DFT results

* trigonal DyFeTeO6 (space group P-31c): r2SCAN+U ΔEf -2.2 eV per atom
* triclinic FeNi3Rh (space group P1): r²SCAN ΔEf -0.1 eV per atom
* orthorhombic Ti2TaGe6 (space group C222): r²SCAN ΔEf -0.3 eV per atom
* tetragonal CrTiF6 (space group I4/mmm): r2SCAN+U ΔEf -3.3 eV per atom
* rhombohedral Zr3Fe8Al (space group R3m): r²SCAN ΔEf -0.2 eV per atom
* MgNi4Al3 (space group R-3m): r²SCAN ΔEf -0.5 eV per atom
* triclinic C26H26Cu2N8O8 (space group P-1): r2SCAN+rVV10 ΔEf -0.3 eV per atom
* tetragonal YBiTe (space group I4/mmm): r2SCAN+rVV10 ΔEf -1.2 eV per atom
* orthorhombic V5O6(BO3) (space group Cmc21): r2SCAN+U ΔEf -2.5 eV per atom
* hexagonal Ti3Rh2IrGa3 (space group P-62m): r²SCAN ΔEf -0.7 eV per atom
* Y5CuS4 (space group C2/m): r²SCAN ΔEf -1.9 eV per atom
* cubic BaLaAl4 (space group F-43m): r²SCAN ΔEf -0.4 eV per atom